{"compound": "single C adatom on the W(110) surface", "method": "r2SCAN+rVV10", "shortest adatom–W bond length at the saddle point of the hop with the lowest activation energy [angstrom]": 1.94, "elevation above the unadsorbed surface's outermost atom at the activated state of the easiest hop [angstrom]": 1.33, "Bader partial charge at the lowest-barrier hop's transition state [e]": -1.13, "abs(μ_spin) on the adatom (Hirshfeld, easiest-hop saddle) [μB]": 0.00}
{"compound": "N/W₂N(001) (single adatom, clean surface, tetragonal β-Mo₂N structure type)", "method": "rev-vdW-DF2", "remark": "the surface is metastable, as it has a lower form", "shortest adatom–W bond length at the saddle point of the hop with the lowest activation energy [angstrom]": 1.74, "elevation above the unadsorbed surface's outermost atom at the activated state of the easiest hop [angstrom]": 1.60, "Bader partial charge at the lowest-barrier hop's transition state [e]": -0.97, "abs(μ_spin) on the adatom (Hirshfeld, easiest-hop saddle) [μB]": 0.00}
{"compound": "isolated Cu atom adsorbed on Mo(110) covered by two pseudomorphic W overlayers", "method": "r2SCAN+rVV10", "remark": "the added element's arrangement is assumed", "shortest adatom–W bond length at the saddle point of the hop with the lowest activation energy [angstrom]": 2.48, "elevation above the unadsorbed surface's outermost atom at the activated state of the easiest hop [angstrom]": 2.05, "Bader partial charge at the lowest-barrier hop's transition state [e]": -0.17, "abs(μ_spin) on the adatom (Hirshfeld, easiest-hop saddle) [μB]": 0.00}